formula	space group	system	functional	workfunction [eV]	measured
bcc Fe	Im-3m	(111) slab, 4.8-Å-thick slab	GGA-PBEsol	4.02	work function = 4.81 eV (bcc, single crystal, (111) face, photoemission)